Simulation summary

| Compound | Symmetry | System | experimental value | Method | Remark | Result |
|---|---|---|---|---|---|---|
| hafnium trisulfide | P2<sub>1</sub>/m, no. 11 | two-dimensional structure, 1L | - | vdW-DF2 | - | electron affinity (EA) 5.05 eV |
| palladium tetrafluoride | I4<sub>1</sub>md, no. 109 | (100) face, 13.2-Å-thick slab | - | GGA-PBE | - | electron affinity (EA) 8.57 eV |
| low cristobalite (silica) | - | (100) face, 7.6-Å-thick slab | SiO2 (amorphous): electron affinity 0.9 eV (298 K) | GGA-PBE | - | electron affinity (EA) 2.28 eV |
| Al<sub>2</sub>Ba<sub>3</sub>Si<sub>2</sub> | Immm, no. 71 | (010) face, 10.0-Å-thick slab | - | GGA-PBE | - | electronic DOS in a window of about ±0.2 eV centered on the Fermi energy 0.591 states/eV per atom |
| Co3RuSi8 | Pm-3m | - | - | MS2 | - | electronic DOS in a window of about ±0.4 eV centered on the Fermi energy 0.429 states/eV per atom |
| spinel zirconium(IV) nitride | - | - | - | LDA | doubtful: it includes the strain energy of another functional's geometry | E<sub>form</sub> -1.86 eV per atom |
| AgW<sub>3</sub> | Pm-3m, no. 221 | neutral H interstitial, 32-atom host supercell, W-rich regime | - | PET-MAD-S 1.6 (machine-learned potential) | - | defect formation energy 0.61 eV |
| Cd2Zn3O5 | Cm | N substituting for O (site 2 of 5), 1 in 15 | - | GGA-PBE | - | net μ<sub>spin</sub> per cell 1.026 μ_B; highest spin magnetic moment among all atomic sites 0.413 μ_B |
| AuSTa<sub>5</sub> | F-43m, no. 216 | substitutional Te on the S site, 1-in-4 replacement | - | rev-vdW-DF2 | - | electronic DOS in a window of about ±0.4 eV centered on the Fermi energy 0.578 states/eV per atom |
| Hf<sub>2</sub>NbO<sub>8</sub>Zr | Amm2, no. 38 | neutral Nb interstitial, cell size N<sub>atoms</sub> = 24 | - | GGA-PBEsol | - | maximum host-atom displacement Δr<sub>max</sub> 0.272 Å |
| C<sub>3</sub>Ga<sub>4</sub> | R-3m, no. 166 | - | - | PET-OMAD-S (machine-learned potential) | - | lowest zone-centre optic mode frequency (negative when imaginary) 89.72 cm^-1 |
| barium sulfide | - | film with its surfaces parallel to the (110) planes, ca. 11 Å thick, outermost barium exchanged for calcium | - | GGA-PBEsol | - | theoretical band-gap energy 1.39 eV |
| Al<sub>3</sub>Ga<sub>2</sub>InN<sub>6</sub> | Cm, no. 8 | (010) face, 14.4-Å-thick slab | - | GGA-PBEsol | - | electron affinity (EA) 3.95 eV |
| PbFCl-type zirconium oxysulfide | - | (100) face, 9.0-Å-thick slab | - | r²SCAN | - | electron affinity (EA) 4.24 eV |
| Ca<sub>2</sub>ClSb | P3m1, no. 156 | (11-20) face, 6.9-Å-thick slab | - | GGA-PBEsol | - | electron affinity (EA) 2.88 eV |
| CaCu<sub>2</sub>Zn<sub>3</sub> | P6/mmm, no. 191 | - | - | GGA-PBEsol | - | mass per unit volume 6.331 g/cc; average nearest-neighbor distance 2.606 Å; lattice parameter along the a axis 5.207 Å; c-axis length 4.059 Å; average distance between Zn and its 6 nearest neighbours 2.551 Å; average distance between Cu and its 6 nearest neighbours 2.525 Å |
| ScCu2GaO4 | P-3m1 | (11-20) surface, 4.6 Å film | - | r2SCAN+D3(BJ) | - | specific surface energy 1.40 J/m2 |
| ordered Sn<sub>0.5</sub>Ge<sub>0.5</sub>Se | Pmc2<sub>1</sub>, no. 26 | two-dimensional structure, 3L | - | r²SCAN | doubtful | electron affinity (EA) 3.22 eV |
| AlB<sub>2</sub>N<sub>3</sub> | Imm2, no. 44 | (100) face, 6.8-Å-thick slab | - | HSEsol | - | theoretical E<sub>g</sub>^dir 3.723 eV |
| CsTiBr3 | P63/mmc | - | - | optB88-vdW | - | magnetic moment 0.30 μ_B/atom |
| WMoO6 | Pm | sheet, 2 layers | - | vdW-DF-C09 | doubtful | electron affinity (EA) 8.00 eV |
| AgHfRbTe<sub>3</sub> | P2<sub>1</sub>/m, no. 11 | (010) face, 6.2-Å-thick slab | - | GGA-PBEsol | - | specific surface energy 0.46 J/m2 |
| NiTi martensite | - | (010) face, 6.0-Å-thick slab | - | CHGNet 0.3.0 (machine-learned potential) | - | specific surface energy 1.33 J/m2 |
| costibite (cobalt antimony sulfide) | - | (010) face, 9.7-Å-thick slab | - | LDA | - | specific surface energy 1.57 J/m2 |